Compound, System, Method, Remark, Defect-induced initial-state ΔEB(Si 2p) for one atom at a distance of 1.6 Å from the defect center [eV], Defect-induced initial-state ΔEB(Si 2p) for one atom at a distance of 2.4 Å from the defect center [eV], Defect-induced initial-state ΔEB(Ge 2p) for one atom at a distance of 2.5 Å from the defect center [eV], Defect-induced initial-state ΔEB(Ge 2p) for one atom at a distance of 2.6 Å from the defect center [eV], Defect-induced initial-state ΔEB(Si 2p) for one atom at a distance of 2.6 Å from the defect center [eV], Defect-induced initial-state ΔEB(Ge 2p) for one atom at a distance of 2.7 Å from the defect center [eV]
SiO2 on Si0.5Ge0.5(001) strained to Si, "interstitial H (charge -1; 7.9 Å into the Si0.5Ge0.5 from the interface; nearest its centre are H at 0.0 Å, Si at 1.6 Å and Si at 2.4 Å) in a stack", PBEsol on HSE06 geometries, atoms' shifts narrowly missed their lab check; one small model of the interface; the alloy is an ordered stand-in, -0.47, -0.30, -0.30, -0.31, -0.43, -0.36